(0001)-oriented wurtzite Al0.67Sc0.33N between shorted (110)-oriented molybdenum electrodes, 8 cation planes thick, ordered alloy with zigzag chains of the rarer cation, bcc Mo strained to fit the film, abrupt single-domain model, with Pt in place of the metal of the electrode's first plane at its top interface, polarized toward the top interface / r²SCAN+rVV10 (remark: the same calculation in HSE06 missed its lab check; an electrode reconstructed) / electron barrier Φ_e at the interface with negative bound polarization charge: 1.03 eV / Φ_n (P pointing toward the interface): 1.61 eV / p-type Schottky barrier with polarisation pointing away from the interface: 2.32 eV / φ_Bp at the interface where P points from the film into the electrode: 1.75 eV
hydroxylated α-phase Al2O3(0001) at 15.3 bridging OH per nm², reaction OH* + N2H4 → NHNH2* + H2O (surface group's replacement), 1.37 nm² cell / r²SCAN+rVV10 (remark: the product isn't quite the equation's) / zero-point contribution to the reaction energy, with reactants and products each at infinite separation: -0.15 eV
α-cristobalite SiO2(101) surface with 4.9 OCH3 groups per nm², N atom (in C6H6N; bonded to H and C, and to C of the surface; accepting an H bond from O, donating an H bond to O) of reacted aniline (split into C7H9N (with CH3 from the slab, with no bond to the surface) and H (on O)), coverage 0.61 per nm² / r²SCAN ΔSCF on r²SCAN+rVV10 geometries (remark: not checked against measurements; other products may be lower) / ΔBE(N 1s) vs. N bonded to 2 H and C in C6H5NH2(g): -1.31 eV / initial-state part of the N 1s shift (relative to N bonded to 2 H and C in gaseous aniline): -0.08 eV / final-state (screening) part of the N 1s shift (relative to N bonded to 2 H and C in gaseous aniline): -1.23 eV
PtFe (No. 123), (001) cleavage, L10 structure, cut between atomic planes 1.86 Å apart, with Fe outermost on one side and Pt on the other / RPBE on rescaled PBEsol geometries (remark: not checked against measurements) / relaxed W_sep (1×1 cell, total for the two surfaces): 3.88 J/m2 / unrelaxed cleavage energy (total for both faces): 3.97 J/m2 / peak tensile stress in unrelaxed cleavage, approximated by the stress at PBEsol's peak-stress opening: 27.8 GPa
amorphous oxide with a metal composition of In:Ga:Zn = 2:3:1, H atom (neighbours Zn at 1.72 Å (which has 4 O), In at 1.93 Å (3 O); nearest O at 2.43 and 2.47 Å) at an O vacancy holding one H (charge 0; as H on metal; the missing O was bonded to 2 In, 1 Ga and 1 Zn; nearest metals In at 2.0 Å, Zn at 2.2 Å, Ga at 2.4 Å, In at 2.9 Å and Ga at 3.5 Å) / HSE06 on r²SCAN geometries (remark: not checked against measurements; a learned potential made the glass; it may ionize in a larger cell; this form is never the stable one in HSE06) / Fermi contact term of the ¹H hyperfine interaction: 100 MHz / ¹H A-tensor principal value (smallest by absolute value): 97.0 MHz / ¹H hyperfine coupling tensor principal component (intermediate in magnitude): 98.0 MHz / principal hyperfine parameter A_ii of ¹H (largest in magnitude): 105 MHz
bare θ-TaN(0001), ending in Ta, ordered monolayer of the phosphonic acid C18H39O3P (R-PO(OH)2 → RPO3H* + ½ H2, R = octadecyl), 3.36 molecules per nm², 1 per cell / r²SCAN+rVV10 on rev-vdW-DF2 geometries (remark: not checked against measurements; the uncoated surface has a lower, rebuilt form; a packing that reacted further is lower, so the layer may not last) / ΔE_rxn per molecule (vs uncoated surface + gas, negative if favourable): -4.49 eV
the reaction 2 Ni(CH2CHCH2)2(g) + 13/2 [AlH(CH3)2]2(g) → Ni2Al3(s) + 4 Al(CH2CHCH2)(CH3)2(g) + 6 Al(CH3)3(g) + 13/2 H2(g) / ωB97M-V with measured sublimation enthalpies and rev-vdW-DF2's formation energy of the solid (remark: this method missed its lab check) / reaction enthalpy at 298 K: -2.02 eV
fluorine-modified monoclinic ZrO2(-111) (formerly bare, O substituted by 2 F, 6.8 per nm²), recoil ejection of ZrF from the surface, kick along the outward normal to the group ZrF as a whole with ligands that it shared with its neighbours, which has 4 Zr-O, 3 Zr-F and 1 F-Zr bonds to the surface and whose Zr lies 2.95 Å below the highest atom, 1.33 nm² cell at 0 K / RPBE on r²SCAN geometries (remark: not checked against measurements) / energy required to fully detach neutral ZrF without re-optimisation of either fragment: 17.48 eV
atomic B on the Ni-terminated δ-Ni2Si(100) surface, axes b < a < c, 1.9 B atoms/nm², most stable site / rev-vdW-DF2 / maximal displacement magnitude among host atoms: 0.48 angstrom / elastic strain energy stored in the host lattice: 0.51 eV
perovskite SrZrO3 with 1 Sc for Zr and 1 interstitial H in 8 formula units, lowest arrangement found, stress-free, space group P1, pseudocubic axes a ≤ b ≤ c / LDA (remark: the same calculation in r2SCAN+rVV10 missed its lab check; the cell is polar, so this may be a frozen ferroelectric's response) / soft-mode frequency (E ∥ a): 220 cm⁻¹ / polar soft-mode frequency ω_SM along b: 201 cm⁻¹ / soft-mode frequency along the c axis: 225 cm⁻¹ / proportion of the ionic dielectric response along a arising from the soft phonon: 0.12 / soft-mode share of the b-axis lattice permittivity: 0.12 / fractional soft-mode contribution to ε_ion along c: 0.10
reaction CCC* → C2* + C* on Al-terminated D023-ZrAl3(110) / rev-vdW-DF2 (remark: not checked against measurements) / ΔE_rxn (species adsorbed separately): 1.42 eV
shorted capacitor of wurtzite Al0.67Sc0.33N (0001) on Al(111) and under Ru(0001), 8 cation planes thick, ordered alloy with zigzag chains of the rarer cation, fcc Al and hcp Ru strained to fit the film, abrupt single-domain model, polarized away from the top interface / TASK on r²SCAN+rVV10 geometries (remark: not checked against measurements) / E_⊥ in the film (normal to the film plane, negative if opposing P): -1.7 MV/cm
2H-AlN, complex formed by S replacing N and Ga replacing Al (S_N–Ga_Al), in its lowest form at each charge / HSE06 (remark: not checked against measurements) / relaxation volume in charge state 0: 16.5 Å^3 / strain derivative of the formation energy in charge state 0 under tensile biaxial strain in the (001) plane: -273 meV/% / lowest slope of formation energy vs. tensile strain among defect orientations, uniaxial stress along [100], charge 0: -102 meV/% / highest slope of formation energy vs. tensile strain among defect orientations, uniaxial stress along [100], charge 0: -94 meV/%
amorphous In-Ga-Zn oxide (In:Ga:Zn = 3:2:1), Ga atom (bonded to 5 O; 2.92 Å from the defect) at interstitial H (charge -1; as H on metal; nearest metals In at 1.8 Å, In at 1.9 Å, Ga at 2.9 Å, Ga at 3.0 Å and Ga at 3.1 Å) / r²SCAN (remark: not checked against measurements; a learned potential made the glass; usually not the lowest form at this charge; includes a lasting rearrangement of the glass; without the cell's charged background, about 0.2 eV higher per unit of positive charge; with the core hole its sign may differ) / Ga 1s binding energy shift in the initial-state approximation, relative to the Ga mean in the pristine film: 0.08 eV / ΔE_B(Ga 1s, initial state) with respect to the same site in the defect-free cell: 0.04 eV
the aqueous cleavage of the Ga-O bond of Ga(OH)F(H2O)-OGa(OH)2(H2O) (a cluster model of Ga2O3) by HF with H3O⁺, 3 further explicit waters, etchant at 1 mol/L, its parts already together, a path on which the metal first binds the new group / PBE0-D3(BJ)/SMD//B3LYP-D4 (remark: this method missed its lab check; the change with temperature is unreliable; the metal has fewer neighbors than in many solids, so may react far more easily than its film; the metal may hold too few waters; ωB97M-V's barriers on metals are below measured ones; forms with a further bridge, which can be much lower, were left out) / log10 k (Eyring, per bond, k in s⁻¹, 80 °C, 1 M preassociated etchant): 8.2
the reaction CHCCHCCHO* → CHCCHCCH* + O* on Rh(100) / r²SCAN+rVV10//rev-vdW-DF2 (remark: the same calculation in rev-vdW-DF2 missed its lab check) / energy barrier for the surface reaction from the adsorbed initial state: 1.23 eV
amorphous Ga-Zn oxide (Ga:Zn = 1:5), O atom (of a hydroxyl; neighbours Zn at 1.94 Å (which has 4 O), Zn at 2.01 Å (4 O), Zn at 2.10 Å (4 O); H at 0.994 Å; 0.99 Å from the defect) at interstitial H (charge +1; as a hydroxyl; nearest metals Zn at 2.5 Å, Ga at 2.5 Å, Zn at 2.5 Å, Zn at 2.6 Å and Zn at 2.7 Å) / LAK with a full core hole on r²SCAN geometries (remark: such values missed their lab check; a learned potential made the glass) / change in oxygen K-edge X-ray absorption onset energy from that of the same atom without the defect: 1.98 eV / centre-of-gravity shift of the O K-edge absorption spectrum with respect to the same atom in the defect-free cell: 1.11 eV
GaN(10-10) terminated by one NH2 per top Ga and one H per top N, after NH2→F substitution of 1.0 per nm², reaction NH2(surface) + HF(g) → F(surface) + NH3(g), 0.99 nm² cell / r²SCAN+rVV10 (remark: not checked against measurements) / cumulative average reaction energy up to this coverage, starting from zero: -0.96 eV
β-Si3N4(0001) (NH2: 6.0/nm², NH: 6.0/nm²), reaction N-H* + ZnMe2 → N-ZnMe* + CH4 (first ligand exchange), 1.50 nm² cell / transition-state theory on r²SCAN+rVV10 (remark: this method missed its lab check on barriers) / log_10 r for barrier crossing from the gas phase (r in s⁻¹ per unoccupied site, p = 1 Torr, T = 100 °C): -7.2 / log_10 r for barrier crossing from the gas phase (r in s⁻¹ per unoccupied site, p = 1 Torr, T = 200 °C): -5.5 / log_10 r for barrier crossing from the gas phase (r in s⁻¹ per unoccupied site, p = 1 Torr, T = 300 °C): -4.3 / log_10 r for barrier crossing from the gas phase (r in s⁻¹ per unoccupied site, p = 1 Torr, T = 400 °C): -3.5 / lg(k/s⁻¹) for passage over the barrier from the adsorbed state at 100 °C: -3.4 / lg(k/s⁻¹) for passage over the barrier from the adsorbed state at 200 °C: -0.1
MFM capacitor at V = 0 (film: Pca21 HfO2 (001), both electrodes: W (110)), 10 cation planes thick, bcc W strained to fit the film, abrupt single-domain model, polarization counted from cubic fluorite, at the interface that the polarization points toward / r²SCAN+rVV10 (remark: not checked against measurements) / O(film)–W(electrode) contacts per unit interface area: 8.9 per nm² / closest O(film)···W(electrode) contact: 2.02 angstrom / avg. contact length, film O to electrode W: 2.10 angstrom / Hf(film)–W(electrode) contacts per unit interface area: 30.6 per nm² / closest Hf(film)···W(electrode) contact: 2.82 angstrom / avg. contact length, film Hf to electrode W: 3.27 angstrom
H-covered Ge(110) with one adatom bound to each topmost Ge, etch step (*Ge)(*GeH)Ge(OH)2 + H2O(g) + NH3(g) → (*Ge)Ge(OH)3 + *GeH2 + NH3(g) (H2O breaking the Ge-Ge chain bond, with NH3 as the proton's relay; once the site has reacted with 1 H2O), 1.36 nm² cell / HSE06-D3(BJ)//r²SCAN+rVV10 (remark: its k-points omit Γ, so the gap may be too wide) / vacuum-referenced energy of the slab's lowest unoccupied state after reaction and desorption of any volatile product: -3.00 eV
polar orthorhombic (Pca21) HfO2 with La on 12.5% of the cation sites and F on 6.25% of the anion sites, stress-free, one quasi-random Hf28La4O60F4 cell / GGA-PBEsol (remark: not checked against measurements) / B_H: 199 GPa / shear modulus (Voigt–Reuss–Hill average): 93 GPa
amorphous indium gallium oxide with an atomic In:Ga ratio of 3:1, In atom (bonded to 5 O at 2.04 to 2.26 Å), defect-free, quenched sample 8 / r²SCAN (remark: such values missed their lab check, which had only other elements; a learned potential made the glass) / ¹¹⁵In C_Q: 196 MHz / electric field gradient asymmetry parameter: 0.52
1st TS of In-N scission in InN wet etching (etchant HCl, water solvent, cluster model In(OH)2(H2O)-NHIn(OH)2(H2O)), 3 further explicit waters, etchant at 1 mol/L, its parts already together, a path on which the metal first binds the new group; at this point: In-Cl forms / ωB97M-V/SMD//B3LYP-D4 / WBI of the In–N bond to the leaving group: 0.48 / intrinsic atomic orbital (IAO) charge on the In center: 1.50 e / q_IAO(leaving N): -1.00 e / forming-bond In–Cl Wiberg index: 0.21
amorphous indium zinc oxide with an atomic In:Zn ratio of 2:1, O atom (bonded to 2 In and 2 Zn; 3.40 Å from the defect) at interstitial H (charge -1; as a hydroxyl; nearest metals Zn at 2.4 Å, In at 2.8 Å, In at 2.9 Å, In at 3.0 Å and In at 3.1 Å) / r²SCAN (remark: such values missed their lab check; a learned potential made the glass; metals trap two of the electrons, and in HSE06 such forms are almost never as stable as charge +1) / ¹⁷O quadrupole coupling constant (C_Q): 3.22 MHz / electric field gradient asymmetry parameter: 0.87
pristine GaAs(110) after adsorption of 4.4 HBr/nm², reaction HBr(g) → HBr(surface, split or whole), 1.35 nm² cell / r²SCAN+rVV10 (remark: this method missed its lab check on metals) / cumulative average reaction energy up to this coverage, starting from zero: -1.65 eV / avg. reaction energy, initial coverage 2.2 nm⁻², final coverage as stated: -1.73 eV
monoclinic HfO2 (P21/c), La on Hf's site next to Y on Hf's site, charge -1, spin 1/2, about C1 symmetry, nucleus: La with 7 O at 2.24 to 2.44 Å, part of the defect, 2.3 Å from the atom with the most spin / DD-PBE0 on HSE06 geometries (remark: this charge is never the stable one) / Voronoi spin population of the atom: 0.033 electrons
amorphous In-Ga-Zn oxide (In:Ga:Zn = 2:1:3), O atom (bonded to 1 In, 1 Ga and 2 Zn; 2.76 Å from the defect) at an O vacancy holding one H (charge -1; as H on metal; the missing O was bonded to 2 In, 1 Ga and 1 Zn; nearest metals In at 2.0 Å, In at 2.2 Å, Zn at 2.5 Å, Ga at 3.0 Å and Zn at 3.1 Å) / r²SCAN (remark: such values missed their lab check; a learned potential made the glass; metals trap two of the electrons, and in HSE06 such forms are almost never as stable as charge +1; the sign means little, as η is near 1) / ¹⁷O quadrupole coupling constant (C_Q): 2.10 MHz / electric field gradient asymmetry parameter: 0.99
initially bare rutile GeO2(110), after replacing 8.4 O per nm² by S, reaction O(surface) + H2S(g) → S(surface) + H2O(g), 1.07 nm² cell / r²SCAN+rVV10 (remark: not checked against measurements; a rebuilt layer, which a real surface needn't reach; sensitive to the slab's thickness) / cumulative average reaction energy up to this coverage, starting from zero: 0.17 eV / avg. reaction energy, initial coverage 5.6 nm⁻², final coverage as stated: 0.36 eV
surface reaction CH2CCH(ads) + O(ads) → CHCCH(ads) + OH(ads) on Ir(100) / harmonic transition-state theory on r²SCAN+rVV10//rev-vdW-DF2 (remark: the same calculation in rev-vdW-DF2 missed its lab check on barriers) / lg(k_f/s⁻¹) at 200 °C, site-normalised, unit coverages: 3.7 / lg(k_f/s⁻¹) at 300 °C, site-normalised, unit coverages: 5.3 / lg(k_f/s⁻¹) at 400 °C, site-normalised, unit coverages: 6.4 / log10 of the reverse rate constant in s⁻¹ at 300 °C, per site at unit coverages: 6.7
NiSi(010) surface step CH3CH(CH3)NCH2(ad) → CH3CH(CH3)NCH(ad) + H(ad) (Ni/Si-terminated, cell edges b < a < c) / rev-vdW-DF2 (remark: not checked against measurements) / ΔE_rxn (species adsorbed separately): 0.22 eV
H interstitial near the o-HfO2(100)/a-SiO2 interface, 1.0 Å into the amorphous SiO2 from interface 2, bonded to 1 O at charge +1, bonded to 1 Hf + 1 Si at charge -1 / HSE06 (remark: one site in one model; a metastable level; the H stays a proton, with its electrons on the stack's own atoms; this method missed its lab check) / thermodynamic transition level ε(0/-1) relative to the valence band maximum of amorphous SiO2: 4.02 eV / conduction band minimum of amorphous SiO2 minus the (0/-1) charge transition level: 3.46 eV